Simulation summary

dried non-crystalline SiO₂ featuring exposed, strained Si sites and free OH groups at an areal density of 1.4 nm⁻², reaction AsH3 → AsH2* + H* (with the H going to the surface's O, opening one of the surface's Si-O bonds), 1.45 nm² supercell by rev-vdW-DF2//r2SCAN+rVV10 (remark: not checked against measurements; one patch of a glass that a learned potential made; the slab has a lower form) → reaction energy (from the separated reactants to the adsorbed products) -1.17 eV
CH₃NH₂* dissociation into CH₃* and NH₂* on the Al/Sc-terminated Al₃Sc(111) surface by r2SCAN+rVV10//rev-vdW-DF2 (remark: not checked against measurements) → reaction energy (each species adsorbed separately) -0.74 eV
the reaction SiH3OCH(CH3)2* → CH3CH(CH3)O* + SiH3* on Si-terminated C49-TiSi2(021) (axes a < c < b) by optB88-vdW//rev-vdW-DF2 (remark: not checked against measurements) → reaction energy (each species adsorbed separately) -1.28 eV
*CH₂NH₂ → *CH₂NH + *H over Ru(0001) by rev-vdW-DF2 (remark: not checked against measurements) → reaction energy (each species adsorbed separately) -0.23 eV
the reaction RhH(CO)3* → RhH(CO)2* + CO* on Rh(111) by rev-vdW-DF2 (remark: this method puts whole depositions too far uphill) → reaction energy (each species adsorbed separately) -0.42 eV
bare W(110), reaction SiPh(OMe)3 → C9H13O3Si* + H* (by C-H scission; SiPh(OMe)3 = trimethoxy(phenyl)silane), 1.13 nm² cell by rev-vdW-DF2//r2SCAN+rVV10 (remark: not checked against measurements) → reaction energy (from the separated reactants to the adsorbed products) -4.15 eV
TiCl* + H* → Ti* + HCl* on the aluminum-terminated (110) surface of Al₃Ti by RPBE//rev-vdW-DF2 (remark: this method puts whole depositions too far uphill) → reaction energy (each species adsorbed separately) 2.15 eV
*HCOOH → *HCOO + *H over Cu(111) by optB88-vdW//rev-vdW-DF2 (remark: not checked against measurements) → reaction energy (each species adsorbed separately) -0.38 eV
the reaction Ir(MeCp)* + H* → Ir* + MeCpH* on Ir(211), MeCpH: 1-methylcyclopentadiene by r2SCAN+rVV10//rev-vdW-DF2 (remark: this method puts whole depositions too far uphill) → reaction energy (each species adsorbed separately) 0.38 eV
amorphous HfO₂ with 6.7×10¹⁴ OH/cm², reaction O-[C3H9Si]* + HfI4 → O-HfI3* + [C3H9Si]I at a full inhibitor layer of (dimethylamino)trimethylsilane (bound by SiMe3(NMe2) + H* → SiC3H9* + C2H7N; 2.5 per nm²), 1.19 nm² supercell by HSE06-D3(BJ)//r2SCAN+rVV10 (remark: not checked against measurements; one patch of a glass that a learned potential made) → reaction energy (from the separated reactants to the separated products) -0.52 eV
the reaction HCl* + O* → OH* + Cl* on Si-terminated PtSi(011) (axes b < a < c) by RPBE//rev-vdW-DF2 (remark: not checked against measurements; the surface itself rearranges) → reaction energy (each species adsorbed separately) -2.41 eV
Mo (110), bare, reaction EtI → I* + C2H5* (EtI = iodoethane), 1.12 nm² supercell by r2SCAN+rVV10 (remark: not checked against measurements) → reaction energy (from the separated reactants to the adsorbed products) -3.74 eV
CH₂NH₂* dissociation into CH₂* and NH₂* on the Ni/Si-terminated NiSi(111) surface by optB88-vdW//rev-vdW-DF2 (remark: not checked against measurements) → reaction energy (each species adsorbed separately) -0.72 eV
elementary step SiN(CH₃)₂* → N(CH₃)₂* + Si* on the Si-terminated (101̄2) surface of TaSi₂ by RPBE//rev-vdW-DF2 (remark: not checked against measurements) → reaction energy (each species adsorbed separately) 0.04 eV
amorphous Si₃N₄ with surface densities of 4.3 NH₂ and 4.3 NH per nm², reaction PhCOOH → C7H5O2* + H* (by O-H scission, opening one of the surface's Si-N bonds; PhCOOH = benzoic acid), 1.16 nm² supercell by ωB97M-V//r2SCAN+rVV10 (remark: not checked against measurements; its edge-sharing tetrahedra may be unusually reactive; one patch of a glass that a learned potential made; the slab has a lower form) → reaction energy (from the separated reactants to the adsorbed products) -1.42 eV
cleavage of hydrogen from surface-bound CHNH₂, with CNH₂ and H both staying adsorbed, on CoSi₂(111) terminated by silicon by r2SCAN+rVV10//rev-vdW-DF2 (remark: not checked against measurements) → reaction energy (each species adsorbed separately) -0.05 eV
reaction Rh(CO)* → Rh* + CO* on Al/Rh-terminated RhAl(110) by rev-vdW-DF2 (remark: this method puts whole depositions too far uphill) → reaction energy (each species adsorbed separately) 0.17 eV
Co(CO)₂(NO)* dissociation into Co(CO)(NO)* and CO* on the Al/Co-terminated CoAl(110) surface by rev-vdW-DF2 (remark: this method puts whole depositions too far uphill) → reaction energy (each species adsorbed separately) -0.41 eV
clean Ge(001)-2×1, reaction P (second layer) + Ge (top layer) → P (top layer) + Ge (second layer) (direct exchange between the top two layers; the two bonded atoms swap places directly, with no adatom or vacancy to help), 2.56 nm² cell by rev-vdW-DF2//r2SCAN+rVV10 (remark: not checked against measurements) → reaction energy -0.10 eV, reaction energy (to the product, at the best site found) -0.14 eV
the reaction MoO(OH)* → MoO2* + H* on Mo/Si-terminated tetragonal MoSi2(110) by r2SCAN+rVV10//rev-vdW-DF2 (remark: this method puts whole depositions too far uphill) → reaction energy (each species adsorbed separately) -0.02 eV
elementary step SiIN(CH₃)₂* + * → N(CH₃)₂* + SiI* on Si-terminated Mo₃Si(110) by r2SCAN+rVV10//rev-vdW-DF2 (remark: not checked against measurements) → reaction energy (each species adsorbed separately) 0.29 eV